KTl2SbBr6 (#146) / r2SCAN+rVV10 shifted to the HSE06 gap / refractive index at 589 nm (E ⊥ c) 2.22 / real part of the refractive index for E ∥ c at 589 nm 2.18
CrRh2O6 (#162) / r²SCAN / Vzz at the Cr nucleus 3.15 ×10²¹ V/m² / EFG asymmetry (Cr) 0.00 / magnitude of the Cr quadrupole coupling constant 11.4 MHz / highest-frequency Cr NQR line 5.71 MHz / Vzz at the Rh nucleus 4.52 ×10²¹ V/m² / EFG asymmetry (Rh) 0.00
CeAsS (#62) / r²SCAN / atomic volume 23.0 Å³ per atom
CoTi5Se10 (P-1) / HSE / calculated band gap Eg 0.06 eV
TaPdGe (Pnma) / r²SCAN / average interband ε₂ between 800 and 2500 nm 28
Ba4In2Te2Se5 (P4/mbm) / HSE / calculated direct gap Eg^dir 2.71 eV / bandgap calculated with spin–orbit coupling (SOC) 2.49 eV / calculated minimum direct band gap with spin-orbit coupling 2.52 eV
BaAu3Ge (#129) / r²SCAN / interband contribution to ε2 at 3 eV 10 / interband contribution to ε2 at 5 eV 5.2
Mg4AgIn7 (#12) / r²SCAN / Ag 4d projected DOS at the Fermi level (states/eV per Ag atom) 0.053 / In 5s projected DOS at the Fermi level (states/eV per In atom) 0.13 / In 5p projected DOS at the Fermi level (states/eV per In atom) 0.36
Ti3Mn4P4 (Immm) / r²SCAN / C44 97.8 GPa / C55 97.1 GPa / C66 105 GPa
Rb2BaU2S7 (#139) / HSE / calculated band gap Eg 2.02 eV
Magnéli phase Ti7O13 / r2SCAN+U / C24 15.3 GPa / C25 -0.7 GPa / C26 -0.1 GPa / C34 0.8 GPa / C35 -0.7 GPa / C36 -14.4 GPa
SrMgAuSn2 (I-4m2) / r²SCAN / abs. cross section per particle volume (small sphere in water, 400–700 nm) 14 μm²/μm³ / abs. cross section per particle volume (small sphere in water, 700–1350 nm) 8.1 μm²/μm³